## diamond-cubic germanium (space group Fd-3m), Nb at a substitutional site (NbGe), most favourable atomic arrangement for each defect charge
HSE06 hybrid DFT results
diagonal component of the isotropic elastic dipole tensor, P_11 = P_22 = P_33 (charge state -1, E_F at VBM, positive for lattice expansion): 4.8 eV